Simulation summary

- antifluorite sodium monosulfide, S vacancy (V_S), growth conditions most conducive to defect formation: r2SCAN with HSE06 band edges (remark: further charges may be stable) energy of defect formation with the Fermi level at the gap centre -0.01 eV
- Ag₂CdSnSe₂S₂ (No. 42), Se-site N (N_Se): r2SCAN+rVV10 with HSE06 band edges (0/−) charge transition level above the VBM 0.61 eV, (0/−) charge transition level below the CBM 0.30 eV
- barium calcium carbonate (No. 150), O-site N (N_O), Wyckoff site 6g, x = 0.19, y = 0.51, z = 0.64: r2SCAN with HSE06 band edges (remark: further charges may be stable) luminescence band width at 300 K for capture of an electron by the defect with charge 0 0.84 eV
- CsK₂Ho(PO₄)₂ (No. 164), O-site F (F_O), Wyckoff position 2d (1/3, 2/3, 0.92): r2SCAN with HSE06 band edges (remark: 4f levels left out) (+/−) charge transition level above the VBM 4.36 eV, (+/−) charge transition level below the CBM 2.44 eV
- cubic barium yttrium tantalate, Ba-on-Y antisite defect (Ba_Y): r2SCAN with HSE06 band edges (remark: further charges may be stable; The perfect crystal gains by a distortion that a defect or a carrier set off in another calculation, so it is probably unstable at 0 K, and these numbers are for the undistorted form) (0/−) charge transition level above the VBM 1.11 eV, (0/−) charge transition level below the CBM 3.85 eV
- Sc2CuAu3 (P4mm), (100) surface, ending in half a plane of ScAu2 over ScCuAu: r²SCAN E_vac − E_F 3.71 eV
- Ba2SmCu3O6 (P4/mmm), (001) surface, ending in Ba over O: r²SCAN E_vac − E_F 2.69 eV
- Ni₁₋ₓAlₓ (x = 0.746) (No. 225), random alloy: r²SCAN average Ni–Ni nearest-neighbor distance 2.79 Å, mean first-shell distance R for Ni–Al pairs 2.61 Å, average Al–Al nearest-neighbor distance 2.75 Å